Calculated properties

PBE+D3(BJ) predicts that Zn4SnSiGe2N8 (P1) has an energy of mixing from Zn2SnGeN4 and Zn2SiGeN4 in the Pc structure of -1.264 meV/atom.